Simulation summary

Compound; Symmetry; System; Theory; Remark; Result; observed
Ag4 Al1 In3 Sr2; No. 115; neutral silver-on-indium antisite defect (Ag_{In}) (4-fold site), 30 atoms per supercell; optB88-vdW; -; density of electronic states g(E) within roughly 0.4 eV on either side of the Fermi level 0.496 states/eV per atom; -
Ca1 O6 Ru2; No. 162; -; r2SCAN; doubtful: it includes the strain energy of another functional's geometry; formation energy from the elements -1.60 eV per atom; -
Ba2 O18 Ru7; No. 2; manganese-on-ruthenium substitution (Mn_{Ru}) (site 3 of 4), sublattice concentration 1/7; SOGGA; doubtful: it includes the strain energy of another functional's geometry; ΔE_sub -1.30 eV; -
Ag1 P1 Ru1 Sr1(100); No. 129; 6.0 Å thick film; PBEsol; -; vacuum work function 3.78 eV; -
Al2 Mn1(010); No. 70; 5.9 Å thick film; LDA; -; "density of electronic states g(E) within roughly 0.2 eV on either side of the Fermi level 0.746 states/eV per atom; near-E_F spin polarization -56.87 %; largest local spin magnetic moment μ_spin 2.310 μ_B"; -
LaPdGa; P-6m2; neutral H interstitial, 36-atom cell, from the pure elements; PET-OMat-S (machine-learned potential); -; ΔE_f -0.28 eV; -
Rh3 W1(311); No. 221; 10.4 Å thick film; vdW-DF3-opt2; -; vacuum work function 4.85 eV; -
In4GaAl3Sb8; Fmm2; neutral In-on-Al antisite (site 1 of 2), 32-atom cell, from the pure elements; r2SCAN; -; ΔE_f 0.03 eV; -
As2 Be2 Li1 Na1; No. 164; neutral vacancy on the sodium sublattice (V_{Na}), 54 atoms per supercell; LDA; -; "calculated widest band gap in the vicinity of the Fermi level 1.380 eV; calculated HOMO-LUMO gap 0.000 eV"; -
Al1 Ga3 N3 P1; No. 160; -; PBEsol+D3(BJ); -; formation energy from the elements -0.50 eV per atom; -
Cr4 Mo3(110); No. 139; 10.5 Å thick film; PET-OMat-S (machine-learned potential); -; surface energy σ 2.80 J m-2; -
Al1 B2 N3; No. 186; silicon-on-aluminum substitution (Si_{Al}), with 25% silicon; r2SCAN; -; "lattice parameter along the a axis 2.719 Å; lattice parameter c 13.70 Å; average bond length at the dopant site (4 nearest neighbors) 1.840 Å; change in cell volume per atom -1.226 %"; -
HfZr2Ga2; P4/mbm; -; HSE06; -; calculated band gap 0.00 eV; -
HfNb4MoN6; R3; Bi substituting for Hf, 1 in 4; HSE06; -; ΔE_sub 8.58 eV; -
SiGe7; Amm2; -; GFN1-xTB (tight binding); -; volume per atom 25.2 A^3/atom; -
Rb3TeF; Pm-3m; As substituting for Te, 1 in 7; r2SCAN; -; "net spin magnetic moment per cell 1 μ_B; largest local spin magnetic moment μ_spin 0.776 μ_B"; -
CoC4N2H4Cl2; No. 65; atomically thin sheet, 1-layer; HISS; -; largest local spin magnetic moment μ_spin 2.688 μ_B; -
Cd1 Pb3 S4; No. 44; -; optB88-vdW; -; volume per atom 26.6 A^3/atom; -
Fe4Pt2Pd2Ni; C2/m; (100) surface, 5.4 Å film; PBEsol; -; surface energy σ 2.23 J m-2; -
N4 Nb3 O4 Ta1; No. 8; -; LDA; -; "directionally averaged hole effective mass (harmonic mean) 1.086 mₑ; ΔE_mix vs. C2/m TaNO and C2/m NbNO 4.509 meV atom⁻¹"; -
C5 Nb2 Ti2 W1; No. 160; -; r2SCAN; -; "lattice parameter along the a axis 3.109 Å; lattice parameter c 38.09 Å"; -
As1 Ga2 In2 N3; No. 8; -; PBEsol; -; formation energy from the elements -0.04 eV per atom; -
Pb2 Pt1; No. 140; silver-on-lead substitution (Ag_{Pb}), sublattice concentration 1/16; HSE06; -; density of electronic states g(E) within roughly 0.4 eV on either side of the Fermi level 0.418 states/eV per atom; -
A15 Nb3Al; Pm-3n; As substituting for Nb, 1 in 24; r2SCAN; -; ΔE_sub -0.63 eV; -
Au5 In1(110); No. 10; 11.4 Å thick film; WC; doubtful: the cells may differ in a second way, such as a distortion that only some of them made, so their differences needn't come from the stated change; vacuum work function 4.64 eV; -
C2 Sn2 Ti1 Zr3; No. 156; -; TPSS; -; density of electronic states g(E) within roughly 0.4 eV on either side of the Fermi level 0.424 states/eV per atom; -
Ni1 Pt1 Sb4; No. 10; -; PBEsol; -; formation energy from the elements -0.35 eV per atom; -
In3 Pt2; No. 164; -; PBEsol; -; "lattice parameter along the a axis 4.543 Å; lattice parameter c 5.544 Å"; a = 4.53, c = 5.51 Å (D5_13)
ZrPd3Ge2; Pmc21; -; r2SCAN; -; density of electronic states g(E) within roughly 0.4 eV on either side of the Fermi level 0.530 states/eV per atom; -
Ag1 Cs1 Se4(010); No. 19; 8.9 Å thick film; PBEsol; doubtful: the cell's symmetry or starting geometry may have kept it from a lower structure; surface energy σ 0.30 J m-2; -
Ca1 La4 Te5; No. 139; neutral vacancy on the lanthanum sublattice (V_{La}) (site 1 of 2), 50 atoms per supercell; HSE06; -; density of electronic states g(E) within roughly 0.4 eV on either side of the Fermi level 0.391 states/eV per atom; -
ordered Mg0.75Zn0.25O; No. 8; -; r2SCAN+D3(BJ); -; calculated band gap 3.25 eV; -